First-principles data

Calculations on an I interstitial (Iᵢ) in cubic RhAl (space group #221) (under 1 bar of I2, if no compound forms) with DFT-r2SCAN (remark: not checked against measurements; the small cell strains the interstitial, raising its energy) yield a common logarithm of the equilibrium I-to-host atom ratio in solid solution at 100 °C of -174.2, a common logarithm of the equilibrium I-to-host atom ratio in solid solution at 400 °C of -98.6 and a common logarithm of the equilibrium I-to-host atom ratio in solid solution at 800 °C of -63.5.
With rev-vdW-DF2, we obtain for the reaction TiCpCl3* → Ti(cyclo[CCHCHCHCH])Cl3* + H* on Si-terminated C49-TiSi2(021) (axes a < c < b) (remark: this method missed its lab check; an adsorbed state has a lower form, perhaps behind a barrier; further bonds break past the saddle) an E_a from the adsorbed reactant of 0.85 eV.
With RPBE, we obtain for Mo at the Ir/SiO2 coincidence phase boundary, (111) plane of Ir against the O-terminated (0001) plane of α-quartz SiO2 (one solute atom per 0.83 nm², with SiO2 strained -0.4% and -0.4% to fit a 13:4 surface-cell match at 13.9° rotation) (remark: not checked against measurements; an idealized interface, with no sites tried inside the SiO2; the partner has distorted) a segregation energy at the most stable site, relative to a substitutional site in bulk Ir (negative = favorable segregation) of -1.14 eV.
With rev-vdW-DF2, we obtain for an ordered monolayer of the phosphonic acid C18H39O3P (R-PO(OH)2 → RPO3H* + ½ H2, R = octadecyl) on bare Al(111) surface (4.15 × 10¹⁴ molecules/cm², 2 per cell) (remark: this kind of calculation missed its lab check) a height of the monolayer's topmost atom above that of the uncoated surface, excluding hydrogen atoms of 19.3 angstrom.